Calculated properties

gas-phase reaction Co(MeCp)(C4H6) → Co(C4H6) + MeCp, C4H6: butadiene; PBE0-D3(BJ); shortest Co-C distance to the leaving ligand in the reactant: 2.030 Å; longest Co-C distance to the leaving ligand in the reactant: 2.085 Å; total Wiberg-Mayer bond order to the leaving ligand: 1.22; Bader charge on the leaving ligand in the reactant: -0.29 e; electronic dissociation energy to unrelaxed fragments: 444 kJ/mol